Simulation summary

The (110) surface of YPtGa4 [Cmcm] (12.2 Å film) was studied in HSE06, where its density of states within about 0.2 eV of the Fermi level equals 0.331 states/eV per atom.
Within r2SCAN, the (101̄0) surface plane of rhombohedral YNi₄GaAl₂ intermetallic [R3̄m, #166] (thickness t = 5.8 Å) is found to have a density of states within about 0.2 eV of the Fermi level of 0.585 states/eV per atom.
The (110) surface of TaPtZn2 [P4mm] (4.0 Å film) was studied in PBEsol (remark: doubtful), where its density of states within about 0.2 eV of the Fermi level equals 0.706 states/eV per atom.
Within PBEsol, PtPd4Cu4 [I4/mmm] is found to have a density of states within about 0.2 eV of the Fermi level of 0.818 states/eV per atom.
A 2D slab of rhombohedral silicon monotelluride [R3̄m, #166] (thickness of 2 layers) was studied in rVV10, where its density of states within about 0.2 eV of the Fermi level equals 0.142 states/eV per atom.
Within LDA, cubic Mn₂RuSn intermetallic [F4̄3m, #216] (remark: doubtful) is found to have a density of states within about 0.2 eV of the Fermi level of 0.508 states/eV per atom, a mean Fermi velocity of 2.034 10⁵ m/s, a spin polarisation near the Fermi level of 89.72 % and a largest spin moment on one atom of 2.866 μB.
Within PBEsol, hexagonal Mg₂Ga intermetallic [P6̄2m, #189] is found to have a density of states within about 0.2 eV of the Fermi level of 0.378 states/eV per atom.
The (0 1 0) surface plane of orthorhombic AgAl₃ intermetallic [Pmmn, #59] (thickness t = 6.0 Å) was studied in r2SCAN+rVV10 (remark: doubtful), where its density of states within about 0.2 eV of the Fermi level equals 0.451 states/eV per atom.
Within OFR2, a (100) slab of PdYBC (approximately 9 Å thick, indexed in the ordered unit cell, with Rh on the outermost Pd sites) is found to have a density of states within about 0.2 eV of the Fermi level of 0.305 states/eV per atom.
Within r2SCAN, the (001) surface of Y2Ta2C3 [C2/m] (5.4 Å film) is found to have a density of states within about 0.2 eV of the Fermi level of 0.630 states/eV per atom.
The (1 1 0) surface plane of orthorhombic CuAl₅ intermetallic [Pmmm, #47] (thickness t = 11.2 Å) was studied in PBEsol (remark: doubtful), where its density of states within about 0.2 eV of the Fermi level equals 0.418 states/eV per atom.
The (1 1 0) surface plane of tetragonal FeRhPd intermetallic [P4/nmm, #129] (thickness t = 7.6 Å) was studied in HSE12, where its density of states within about 0.2 eV of the Fermi level equals 0.319 states/eV per atom, its spin polarisation near the Fermi level equals -48.17 % and its largest spin moment on one atom equals 3.760 μB.
tetragonal VAu₈ intermetallic [I4/mmm, #139] was studied in PBEsol (remark: not the ground state), where its density of states within about 0.2 eV of the Fermi level equals 0.777 states/eV per atom, its spin polarisation near the Fermi level equals 41.50 % and its largest spin moment on one atom equals 2.343 μB.
The (112̄0) surface plane of rhombohedral elemental ruthenium [R3̄m, #166] (thickness t = 4.0 Å) was studied in r2SCAN+SOC, where its density of states within about 0.2 eV of the Fermi level equals 1.410 states/eV per atom.
The (1 1 0) surface plane of monoclinic Pt₅Cu intermetallic [C2/m, #12] (thickness t = 10.7 Å) was studied in HSEsol, where its density of states within about 0.2 eV of the Fermi level equals 0.686 states/eV per atom.
The (1 1 0) surface plane of tetragonal Ta₃Nb₄Mn intermetallic [P4/mmm, #123] (thickness t = 11.3 Å) was studied in HSE06 (remark: doubtful: the cells may be in different spin or electronic states, so their differences needn't come from the stated change), where its density of states within about 0.2 eV of the Fermi level equals 0.897 states/eV per atom.